Calculated properties

A neutral Al atom on Ga's site in clean GaN(0001̄)-(2×2) with Ga adatoms (periodic surface cell, 1.05 nm²) was studied in HSE06-D3(BJ)//r2SCAN+rVV10 (remark: r2SCAN+rVV10 missed its lab check), where its segregation energy from the sixth atomic layer to an adatom's place (negative if favourable) equals 0.27 eV, its total-energy difference E_2nd layer − E_6th layer equals -0.05 eV and its E_seg(6→4), negative = favourable equals -0.02 eV.